Calculated properties

## K2Re3S6 in C2/c, monoclinic
DFT (r2SCAN) results
energy separation between the two highest valence bands: 0.03 eV

## MgB12C2 in C2/c
DFT (r2SCAN) results
energy separation between the two highest valence bands: 0.25 eV

## BaSrTiSe4 in P21/m, monoclinic
r2SCAN+rVV10 results
energy separation between the two highest valence bands: 0.03 eV

## K4As2Se5 in P21/c, monoclinic
r2SCAN+rVV10 results
energy separation between the two highest valence bands: 0.00 eV

## NH4LiBeF4 in Pna21, orthorhombic
DFT (r2SCAN) results
energy separation between the two highest valence bands: 0.00 eV

## KBPO4F in Cc, monoclinic
DFT (r2SCAN) results
energy separation between the two highest valence bands: 0.00 eV

## Ag2HfS3 in C2/m, monoclinic
DFT (r2SCAN) results
energy separation between the two highest valence bands: 0.09 eV

## BaNd2Sc2O7 in P42/mnm, tetragonal
DFT (r2SCAN) results
energy separation between the two highest valence bands: 0.00 eV

## Li6NI3 in I4/m
DFT (r2SCAN) results
energy separation between the two highest valence bands: 0.00 eV

## C8H17ClF2N3O2P in P-1, triclinic
r2SCAN+rVV10 results
energy separation between the two highest valence bands: 0.00 eV

## Ag2GaAlSe4 in I-4, tetragonal
r2SCAN+rVV10 results
energy separation between the two highest valence bands: 0.20 eV

## water (H2O) in C2221, orthorhombic
r2SCAN+rVV10 results
energy separation between the two highest valence bands: 0.25 eV